DFT results

Crystal	Functional	Remark	C-C distance in the transition state (breaking bond) [Å]	Magnitude of the transition state's imaginary frequency (rigid slab) [cm-1]	Net Bader charge on the adsorbate in the transition state [e]	Zero-point correction to the forward barrier [eV]
cleavage of CCN* into CN* and adsorbed carbon on θ-CuAl2(001) terminated by Al	rev-vdW-DF2	the surface itself rearranges	2.37	75	-3.65	-0.09